Compound  Case  Theory  Average C–Si bond length (3 bonds of the defect C, 64-site supercell, single k-point) [Å]
Si  (C_Si + V_Si) complex, charge state +1, C_3v symmetry  PBEsol at r2SCAN's lattice  1.906